{"compound": "RbK2TbV2O8", "space_group": "P-3m1, No. 164", "method": "r2SCAN+rVV10", "remark": "4f moments left out", "net spin moment [μ_B/atom]": 0.00}